DFT results

freestanding Hf0.5Zr0.5O2 membrane with (101) faces and 6 cation layers, derived from the tetragonal P42/nmc polymorph, indexed on a 3.6 × 3.6 × 5.2 Å cell, Hf and Zr in alternate planes, bare, doped with 2 Y for Hf and 1 O vacancy per 45 Å² cell, dopants in the outermost cation layer / r²SCAN on r²SCAN+rVV10 geometries (remark: not checked against measurements; the doped film is only metastable) / solution energy (taking up bixbyite Y2O3 and giving off monoclinic HfO2): -0.852 eV per Y / change on doping in the vacuum-level step (face near the dopants minus far face): -0.12 eV
slab model of the monoclinic HfO2 (-111) surface (P21/c, free-standing, 6 cation layers), bare, doped with 1 Y for Hf and 1 interstitial H per 44 Å² cell, dopants in the second cation layer / r²SCAN on r²SCAN+rVV10 geometries (remark: not checked against measurements) / solution energy (taking up bixbyite Y2O3 and H2O and giving off monoclinic HfO2): 0.248 eV per Y / change on doping in the vacuum-level step (face near the dopants minus far face): 0.06 eV